Calculated properties

an isolated pair of neutral Ge and Ta atoms, lowest electronic state found, head-on collision, by centre-of-mass energy by scalar-relativistic LDA (remark: not checked against measurements; lacks spin-orbit coupling, which matters here) => distance of closest approach at 1 eV 1.775 angstrom, distance of closest approach at 3 eV 1.714 angstrom, distance of closest approach at 10 eV 1.577 angstrom, distance of closest approach at 30 eV 1.372 angstrom, distance of closest approach at 100 eV 1.116 angstrom
isolated Al⁰–Hf⁰ atom pair, b = 0 trajectory on the lowest electronic state found, as a function of relative translational energy by scalar-relativistic Hartree-Fock (remark: not checked against measurements; lacks spin-orbit coupling, which matters here) => distance of closest approach at 1 eV 2.156 angstrom, distance of closest approach at 3 eV 1.962 angstrom, distance of closest approach at 10 eV 1.642 angstrom, distance of closest approach at 30 eV 1.340 angstrom, distance of closest approach at 100 eV 1.039 angstrom